With r2SCAN meta-GGA, we obtain for monoclinic IrNi2Mn3Si6 [C2/m] a mean distance from the Ni site to its 14 nearest neighbours of 2.593 Å.
With r2SCAN meta-GGA, we obtain for monoclinic Pd4NiSe [C2/m] a mean distance from the Ni site to its 14 nearest neighbours of 2.871 Å.